zinc-blende AlAs, Al-site Ti; G0W0 from r2SCAN + r2SCAN relaxation energies (remark: less sure for a partly filled d or f shell; not converged with the cell's size; not checked against measurements); (0/+) thermodynamic transition level above the valence band edge 1.21 eV
RhCl3* + Al* → RhCl2* + AlCl* step on the (111) surface of Rh; rev-vdW-DF2 (remark: this method puts whole depositions too far uphill); reaction energy for separately adsorbed reactants and products -0.83 eV